First-principles data

Calculations on Ga4La3Pt7 (No. 12) with r2SCAN yield a mean Bader basin volume V_Bader of La of 19.7 Å^3, a mean Bader basin volume V_Bader of Pt of 22.3 Å^3 and a mean Bader basin volume V_Bader of Ga of 13.8 Å^3.

With r2SCAN, we obtain for Ge3Si3Ti10 (No. 189) a mean atoms-in-molecules (AIM) charge on Ti of 1.12 e, a mean atoms-in-molecules (AIM) charge on Ge of -1.81 e and a mean atoms-in-molecules (AIM) charge on Si of -1.93 e.